DFT results

Q: What does DFT (LDA) give for perovskite KNbO3 ((001) film at +3% biaxial strain, space group Amm2, pseudocubic axes a ≤ b) (remark: not checked against measurements)?
A: The site-averaged Nb polar displacement δ_a is 0.166 Å, the mean Nb polar displacement ⟨u_b⟩ is 0.166 Å and the c component of the average Nb polar displacement is 0.000 Å.